Simulation summary

| Formula | Space group | Case | Method | Remark | Result |
|---|---|---|---|---|---|
| hydrolysis of the Ge–Si bond in the SiGe cluster model GeH2(SiH3)-SiH3 by H2O in aqueous solution | - | microsolvated by 4 additional waters, in pure water, direct adduct-free channel | r2SCAN-D4/SMD//B3LYP-D4 | this method missed its lab check; a structure keeps a stray imaginary mode; ωB97M-V's barriers for Ge and SiGe are far above those from measured etch rates | Gibbs energy barrier at 25 °C (largest rise from the reactants or any minimum reached first) 199.5 kJ/mol; log10 of the Eyring rate per bond in s⁻¹ (25 °C, in pure water) -22.2 |
| TiCl4 adsorbed on bare Ag(111) | - | coverage 0.87 per nm², intact | r2SCAN+rVV10 | this method missed its lab check | adsorption energy (negative if bound) -0.89 eV |
| monoclinic ZrO2 | P21/c | Ga on Zr's site next to Sc on Zr's site, charge -1, spin 1/2, about C1 symmetry, nucleus: Ga with 6 O at 1.92 to 2.11 Å, part of the defect, 2.11 Å from the atom with the most spin | r2SCAN on HSE06 geometries | this charge is never the stable one; the isotropic part lacks core polarization; in a test radical the isotropic part was over 25% off the all-electron value | isotropic ⁶⁹Ga hyperfine coupling a -55.2 MHz; axial ⁶⁹Ga hyperfine coupling b (A∥ = a + 2b) -1.15 MHz |
| reaction Zr(MeCp)2* → Zr(MeCp)* + (MeCp)* on Si-terminated ZrSi2(021) (axes c < a < b) | - | - | optB88-vdW//rev-vdW-DF2 | this method puts whole depositions too far uphill | reaction energy (each species adsorbed separately) -0.28 eV |